DFT results

Task: estimate the HSE06+D3 result for cinnabar-type mercury(II) selenide.
Answer: formation energy -0.28 eV per atom
In experiments on HgSe (F-43m), the formation enthalpy is -59.5 kJ/mol (298 K).

Task: estimate the r2SCAN result for rhombohedral MnCo2Ga4 (space group R-3m, rhombohedral).
Answer: lowest plasma frequency of any direction 1.28 eV, highest plasma frequency of any direction 4.98 eV, plasma frequency along a 4.98 eV, plasma frequency along b 4.98 eV, plasma frequency along c 1.28 eV and root-mean-square Fermi velocity 4.95 10⁵ m/s

Task: estimate the HSE06 result for orthorhombic NaRa3Ti5Ta3O21 (space group Cmc21, orthorhombic).
Answer: calculated least direct gap 3.78 eV

Q: What does r2SCAN+rVV10 give for the tetragonal AgInSiTe4 (100) surface (space group I-4, tetragonal)?
A: The surface energy is 0.45 J/m².